First-principles data

| Crystal | Symmetry | System | Functional | Remark | Result |
|---|---|---|---|---|---|
| NaICl₂(101̄0) surface | P6₃/mmc, No. 194 | film 11.4 angstroms in thickness | vdW-DF3-opt2 | - | theoretical minimum direct band gap 1.411 eV |
| Mg2Cd2STe3 | Cm | - | HISS | - | theoretical minimum direct band gap 2.396 eV; hole effective mass (harmonic mean over directions) 0.388 m_0 |
| NbAgCs₂S₄(010) surface | Fddd, No. 70 | film 7.0 angstroms in thickness | HISS+SOC | - | theoretical minimum direct band gap 3.603 eV |
| NaKCsP(101̄0) surface | P3̄m1, No. 164 | film 13.5 angstroms in thickness | r²SCAN+D3(BJ) | doubtful: the gap is so narrow that the bands may be crossed or inverted | theoretical minimum direct band gap 0.141 eV |
| ZrCu₂Na₂S₄(001) surface | C2/m, No. 12 | film 19.5 angstroms in thickness | HSE06 | - | theoretical minimum direct band gap 0.956 eV |
| ordered CdSe₀.₅Te₀.₅(100) surface | P4/nmm, No. 129 | film 8.3 angstroms in thickness | sX-LDA | - | theoretical minimum direct band gap 1.393 eV |
| Zn₂Cd₃MgS₆ | - | film with its surfaces parallel to the (101̄0) planes, film thickness ca. 12 Å, Miller–Bravais indices {11-20} in the hexagonal parent, O substitution at the outermost S positions | HSE06 | - | theoretical minimum direct band gap 3.054 eV |
| SrSbO2Cl | P21/m | - | r2SCAN | - | theoretical minimum direct band gap 4.125 eV |